DFT results

According to ωB97M-V//ωB97X-D3(BJ), gaseous [MgF2]2 (name: magnesium difluoride dimer) (remark: not checked against measurements) has an adiabatic ionization energy of 11.94 eV, a vertical electron affinity of 0.46 eV, an adiabatic electron affinity (the anion is rearranged) of 1.25 eV and an anion vertical detachment energy (the anion is rearranged) of 2.22 eV. At the optB88-vdW//rev-vdW-DF2 level, the reaction AlH(CH3)2Cl* → Al(CH3)2Cl* + H* on Al/Co-terminated CoAl(110) (remark: this method puts whole depositions too far uphill) shows a reaction energy (each species adsorbed separately) of -0.34 eV. At the HSE06 (partly with r2SCAN force constants) + T-matrix and Boltzmann transport level, a H substitutional on N in AlN (charge -1, 1 unpaired electron, H relaxed off the site, like an interstitial beside a vacancy, no free-carrier scattering, 1e20 defects/cm³, averaged over directions) (remark: the same calculation in r2SCAN missed its lab check on dopants that give free carriers; the defect's scattering is probably a little low; leaves out scattering by the defect's spin or reorientation; the change in the bonds probably reaches beyond the atoms calculated; from a small supercell, whose images affect the defect strongly; rough, as a distortion around the defect is nearly unstable) shows a lattice thermal conductivity at 300 K (free paths limited by boundaries to 20 nm) of 26.1 W/(m K), a lattice thermal conductivity at 300 K (free paths limited by boundaries to 100 nm) of 48.2 W/(m K) and a lattice thermal conductivity at 300 K (free paths limited by boundaries to 1000 nm) of 68.6 W/(m K). At the GGA-PBEsol level, one layer of pseudomorphic Ag on Ru(0001) (remark: the added element's arrangement is assumed) shows a work function of 4.74 eV. At the scalar-relativistic r2SCAN level, an isolated Pd⁰–I⁰ atom pair (lowest electronic state found, relative to the separate atoms) (remark: not checked against measurements) shows an interaction energy (0.8 Å apart) of 677.2 eV, an interaction energy (0.9 Å apart) of 429.4 eV, an interaction energy (1 Å apart) of 274.8 eV, an interaction energy (1.1 Å apart) of 174.5 eV, an interaction energy (1.2 Å apart) of 110.7 eV and an interaction energy (1.3 Å apart) of 70.38 eV. According to r2SCAN with HSE06 band edges, Nb on Si's site in α-Si3N4 [P31c] (on the 6c site with 4 N neighbours at a mean 1.74 Å) (remark: this method missed its lab check on levels) has a zero phonon line (hole capture at charge 0) of 3.09 eV, a relaxation energy (hole capture at charge 0) of 0.71 eV, a mean phonon energy (hole capture at charge 0) of 108 meV, a lower bound on the Huang Rhys factor (hole capture at charge 0) of 6.5, a classical barrier to nonradiative capture (hole capture at charge 0) of 2.00 eV and an emission width at 300 K (hole capture at charge 0) of 0.66 eV. According to rev-vdW-DF2//r2SCAN+rVV10, pyridine adsorbed on a free monolayer of MoS2 (coverage 0.72 per nm², intact) (remark: not checked against measurements) has an adsorption energy (negative if bound) of -0.45 eV. At the ωB97X-D3(BJ) level, gaseous butyrolactone (name: γ-butyrolactone) shows a zero-point energy of 2.711 eV. According to PBEsol at r2SCAN's lattice, a complex of an O vacancy and a C substitutional on O in α-Al2O3 (charge 0, C1 symmetry) has a mean distance from C to 3 Al neighbours (for the defect's C) of 1.872 Å. According to transition-state theory on ωB97M-V//r2SCAN+rVV10, the reaction [C6H5N]H* + HfCp2Me2 → [C6H5N]Hf(C5H5)2Me* + CH4 (HfCp2Me2 = bis(cyclopentadienyl)dimethylhafnium) at a full inhibitor layer of aniline (bound by aniline + OH* → C6H6N* + H2O; 4.2 per nm²), less one molecule per cell, on amorphous HfO2 with 6.7 OH per nm² (1.19 nm² cell, gas at 10 Pa) (remark: not checked against measurements; one patch of a glass that a learned potential made; with estimated vibrations) has a Arrhenius activation energy of the reaction from the adsorbed state (250 °C) of 1.63 eV, a log10 of the rate constant of the reaction from the adsorbed state in s⁻¹ (250 °C) of -4.9, a log10 of the reverse rate constant in s⁻¹ (250 °C) of -0.5 and a log10 of the reaction probability per collision (250 °C) of -14.9. According to r2SCAN on r2SCAN+rVV10 geometries, the reaction Hf-O + HF → Hf-F + H-O of one molecule with one Hf-O bond in amorphous Hf2Si2O5N2 (lowest found in a search over such bonds) (remark: the same calculation in r2SCAN+rVV10 missed its lab check on reaction energies; a learned potential made the glass; the search is unsure in glasses with a metal; the attacked bond doesn't fully break) has a reaction energy (from the free gas and the empty glass, negative if favourable) of -2.48 eV. According to ωB97M-V//ωB97X-D3(BJ), the gas-phase dissociation ZnEtI⁻ → ZnI⁻ + C2H5 (remark: not checked against measurements) has a dissociation energy at 0 K of 0.91 eV. At the r2SCAN+rVV10 level, a surface Si atom (bonded to H and 2 Si, and to Ge of the adsorbate; level with the adsorbate-free surface's top heavy atom) beside reacted GeCl4 (split into Cl3Ge (on Si) and Cl (on Si)) on Si(100)-(2×1), with one H on each dimer atom (coverage 0.85 per nm²) (remark: other products may be lower) shows a bond length Si-H of 1.50 Å, a shortest bond length Si-Si of 2.34 Å, a longest bond length Si-Si of 2.37 Å and a bond length Si-Ge (to the adsorbate) of 2.41 Å. At the r2SCAN+rVV10 level, a Sb atom (bonded to 3 I) of gaseous antimony triiodide (SbI3) (isolated molecule) shows a bond length Sb-I of 2.73 Å. At the PBEsol ΔSCF on r2SCAN+rVV10 geometries level, a Mo atom (in ClMoO2; bonded to 2 O and Cl, and to N of the surface) of the adsorbed product of the step N-H* + MoO2Cl2 → N-MoO2Cl* + HCl on (111) surface of TiN with a full NH overlayer where the next nitrogen layer would lie (coverage 1.08 per nm²) (remark: its lab check passed, but had no case like this; an idealized termination; its calibration, in a metal, may not carry over; the product may have lower forms; less sure for a transition metal in a compound) shows a core-level Mo 3d5/2 binding energy (from the Fermi level, calibrated to one measured line) of 230.27 eV. According to RPBE//rev-vdW-DF2, the Cl-covered (3.5 atoms/nm²), Ni/Si-terminated NiSi(111) surface with one H adatom added (1.16 nm² cell) (remark: the same calculation in rev-vdW-DF2 missed its lab check on clean surfaces; the layer rearranges into a higher form than its reference, and a lower one may exist) has a formation energy (against H2(g)) of 0.04 eV and a change in adsorption energy from the clean surface (positive if weaker) of 0.57 eV. At the r2SCAN+rVV10 level, tetragonal (P42/nmc) ZrO2 co-doped with Gd on 12.5% and Ge on 6.25% of the cation sites, with compensating vacancies on 3.12% of the O sites (stress-free, one quasi-random Zr26Gd4Ge2O62 cell) (remark: this method missed its lab check; the polar phase is strongly distorted) shows an energy relative to the polar Pca21 phase of -52.8 meV per formula unit. According to LAK on r2SCAN geometries, an H atom (neighbours Zn at 1.64 Å (which has 3 O), In at 2.17 Å (5 O); nearest O at 2.58 and 2.75 Å) at an O vacancy holding one H (charge 0; as H on metal; the missing O was bonded to 2 In, 1 Ga and 1 Zn; nearest metals Zn at 1.9 Å, Ga at 1.9 Å, In at 2.0 Å, In at 2.4 Å and Zn at 3.2 Å) in amorphous InGaZnO4 (cooled at 3 K/ps) (remark: not checked against measurements; a learned potential made the glass; it may ionize in a larger cell; this form is never the stable one in HSE06) has an isotropic ¹H hyperfine coupling of 187 MHz, a principal ¹H hyperfine value (smallest in size) of 183 MHz, a principal ¹H hyperfine value (middle in size) of 186 MHz and a principal ¹H hyperfine value (largest in size) of 192 MHz. According to r²SCAN, the HCP Re(0001)–FCC Cu(111) contact (listed from the bottom up, matched at 13:16 surface cells, strained by up to 0.8%, each crystal's close-packed rows turned from the last one's by 14°) (remark: this method missed its lab check; an idealized interface) has a work of adhesion (between the lower Re and the upper Cu) of 3.27 J/m². At the GGA-PBEsol level, vacancy-assisted diffusion of substitutional Cl on O sites in zircon-type HfSiO4 (path: the lowest for long-range travel, charge +3) (remark: a rival form or path lies close; not checked against measurements) shows a lowest principal value of the saddle's elastic dipole less the ground state's orientation average (positive if it expands the crystal) of -10.4 eV, a middle principal value of the saddle's elastic dipole less the ground state's orientation average (positive if it expands the crystal) of 7.2 eV and a highest principal value of the saddle's elastic dipole less the ground state's orientation average (positive if it expands the crystal) of 15.5 eV. According to RPBE//rev-vdW-DF2, CCCHO* → CCCO* + H* on Cu(111) (remark: not checked against measurements) has a reaction energy (each species adsorbed separately) of -0.09 eV. According to r2SCAN + harmonic transition-state theory, a C dangling bond (backed by three Si, a C adatom over a second-layer C) near the interface of SiO2 on the polar faces of 4H-SiC (0.5 Å into the amorphous SiO2 from interface 1, the Si face, (0001), of 4H-SiC against SiO2, total charge 0, reaction: C• + H2 → C-H + H) (remark: one path at one site in one model; the released atom ends up bonded, not free; only H's modes are counted; no tunnelling; the same calculation in HSE06 missed its lab check) has a kinetic isotope effect on the forward rate, hydrogen over deuterium (at 125 °C) of 3.7, a kinetic isotope effect on the forward rate, hydrogen over deuterium (at 400 °C) of 2.6, a kinetic isotope effect on the reverse rate, hydrogen over deuterium (at 125 °C) of 6.4 and a kinetic isotope effect on the reverse rate, hydrogen over deuterium (at 400 °C) of 3.0. According to r2SCAN+rVV10 with HSE06 band edges, a Mo substitutional on Cd in wurtzite CdS has a zero phonon line (hole capture at charge +1) of 1.40 eV, a relaxation energy (hole capture at charge +1) of 0.48 eV, a mean phonon energy (hole capture at charge +1) of 34 meV, a lower bound on the Huang Rhys factor (hole capture at charge +1) of 14.0, a classical barrier to nonradiative capture (hole capture at charge +1) of 0.45 eV and an emission width at 300 K (hole capture at charge +1) of 0.39 eV. According to r2SCAN+rVV10, one H2 molecule in amorphous SiO2 network (at one cell's lowest site, centred 3.03 Å from the nearest atom of the undisturbed glass, closest contact H to O 2.74 Å, at rest) (remark: a learned potential made the glass) has a Bader charge of the molecule of 0.00 e, a bond length in the molecule of 0.746 Å, a largest displacement of an atom of the glass of 0.02 Å and a strain energy of the glass of 0.00 eV. According to a collision-limit estimate on ωB97M(2)//PBE0-D3(BJ), the gas-phase reaction Ni(EtCp)2 → Ni(EtCp) + EtCp (remark: not checked against measurements) has a log10 of an upper bound on the high-pressure rate constant in s⁻¹ (200 °C) of -20.2, a log10 of an upper bound on the high-pressure rate constant in s⁻¹ (300 °C) of -13.1 and a log10 of an upper bound on the high-pressure rate constant in s⁻¹ (400 °C) of -8.1. At the rev-vdW-DF2 level, an adatom of C on free-standing monolayer h-BN (remark: such values missed their lab check) shows a transition level above valence band (+1/0) of 0.12 eV, a transition level relative to the vacuum level (+1/0) of -5.85 eV, a transition level above valence band (0/-1) of 2.52 eV, a transition level relative to the vacuum level (0/-1) of -3.45 eV, a transition level above valence band (-1/-2) of 4.68 eV and a transition level relative to the vacuum level (-1/-2) of -1.29 eV. At the scalar-relativistic CCSD(T) level, an isolated C⁰–N⁰ atom pair (lowest electronic state found, relative to the separate atoms) (remark: not checked against measurements) shows an interaction energy (0.6 Å apart) of 68.35 eV, an interaction energy (0.7 Å apart) of 30.91 eV, an interaction energy (0.8 Å apart) of 10.49 eV, an interaction energy (0.9 Å apart) of -0.097 eV and an interaction energy (1 Å apart) of -5.161 eV. According to optB88-vdW//r2SCAN+rVV10, the reaction SiH3(NiPr2) → SiH3* + NiPr2* (SiH3(NiPr2) = (diisopropylamino)silane) at a full inhibitor layer of butanethiol (bound by BuSH → C4H9* + S* + ½ H2; 2.7 per nm²) on pristine W(110) (1.48 nm² cell) (remark: not checked against measurements; an unconfirmed saddle; the inhibitors move aside, over an unknown barrier) has a transition-state energy (relative to the separated reactants) of 0.31 eV, an activation barrier (from the adsorbed state) of 1.75 eV and a shift of the transition-state energy by the inhibitor (inhibited less uninhibited surface, each at its best site) of 2.72 eV. According to LAK + Landauer transport, Al substituting for Co at the Σ3 (112)[1-10] symmetric tilt grain boundary in fluorite CoSi2 (0.96 solute atoms per nm²) (remark: the same calculation in r2SCAN missed its lab check on pure metals' clean boundaries; may not be converged) has a specific resistance added to the clean boundary's of -0.24 fΩ m², a specific resistance of 1.56 fΩ m², a mean electron reflection probability of 55.7 % and a Landauer conductance per area of 0.3567 ×10¹⁵ S/m². At the LAK on r2SCAN geometries level, a Ga atom (bonded to 4 O; 2.92 Å from the defect) at interstitial H (charge -1; as H on metal; nearest metals Zn at 1.6 Å, Zn at 1.8 Å, Zn at 2.6 Å, Ga at 2.9 Å and Zn at 3.2 Å) in amorphous Ga-Zn oxide (Ga:Zn = 1:5) (remark: such values missed their lab check; a learned potential made the glass; usually not the lowest form at this charge) shows a quadrupole coupling C_Q of ⁷¹Ga of -17.2 MHz. At the scalar-relativistic MP2 level, an isolated Ni⁰–Te⁰ atom pair (lowest electronic state found, head-on collision, by centre-of-mass energy) (remark: not checked against measurements; far from CCSD(T), as second order isn't enough) shows a distance of closest approach (at 10 eV) of 1.529 Å. At the B2GP-PLYP-D3(BJ)//ωB97X-D3(BJ) level, the gas-phase dissociation SnMe3(OCH2CF3) → SnMe2(OCH2CF3) + CH3 (remark: not checked against measurements) shows a bond dissociation energy at 0 K of 2.90 eV.